{"compound": "tetragonal Au2BiCu2Sn", "space_group": "#107", "system": "(100) facet, 4.2 Å thick film", "method": "r2SCAN meta-GGA", "remark": "doubtful", "density of states within about 0.2 eV of the Fermi level [states/eV per atom]": 0.276}
{"compound": "Sc2Au3In", "space_group": "P-3m1", "system": "neutral Sc-on-In antisite, 36-atom cell, from the pure elements", "method": "r²SCAN+SOC", "remark": "doubtful: it includes the strain energy of another functional's geometry", "formation energy [eV]": -0.8}
{"compound": "triclinic Br10NiY6", "space_group": "#2", "method": "DFT (PBEsol)", "formation energy [eV/atom]": -1.7}
{"compound": "AlC3Ta4 MAX phase", "system": "tungsten on the tantalum site (3-fold site), 12.5% W doping", "method": "r2SCAN meta-GGA", "lattice constant a [Å]": 3.122, "lattice constant c [Å]": 24.02, "mean distance from the doped site to its 3 nearest neighbours [Å]": 2.098, "change in volume per atom [%]": -0.809}
{"compound": "Tl2Se5", "system": "(010) film, about 12 Å thick, with Te for the outermost Se", "method": "HISS+SOC", "ionization potential [eV]": 4.9}
{"compound": "Ca2ZnGa6", "space_group": "C2/m", "system": "(110) surface, 5.0 Å film", "method": "r2SCAN meta-GGA", "mean distance to the nearest neighbour [Å]": 2.623, "distance between the film's outermost nuclei [Å]": 3.674, "shortest distance between two atoms [Å]": 2.517}
{"compound": "orthorhombic Cl5Cs2IrO", "space_group": "#63", "system": "(001) facet, 8.6 Å thick film", "method": "HISS", "magnetic moment [μB/atom]": 0.2}
{"compound": "rhombohedral HfN2NbZr", "space_group": "#160", "system": "boron on the nitrogen site (next to 3 Hf and 3 Zr), 25% B doping", "method": "DFT (PBEsol)", "density of states within about 0.4 eV of the Fermi level [states/eV per atom]": 0.489}